crystal & space group & system & functional & remark & result & lab value \\
\hline
SrCaTi2O6 & I-42m & antimony atom occupying a titanium lattice site (SbTi), 1 of 8 replaced & revPBE & doubtful: the moment doesn't fit the electron count, so bands are partly filled on this k-mesh & cell spin magnetic moment 0.556 μ_B; maximum local spin moment 0.113 μ_B & - \\
MoPtNi & Imm2 & - & PET-OMat-S (machine-learned potential) & - & E_form -0.26 eV per atom & - \\
cadmium tin diarsenide (CdSnAs2) & R-3m & (11-20) facet, 6.0 Å thick film & LDA & doubtful: it includes the strain energy of another functional's geometry & surface energy γ 0.77 J m-2 & - \\
silicon(IV) oxide (SiO2) & R32 & (10-10) facet, 9.3 Å thick film & HSE06@PBE & - & calculated VBM–CBM gap 5.65 eV & bulk SiO2 (quartz, P3121): band gap = 9.0 eV (approximate) \\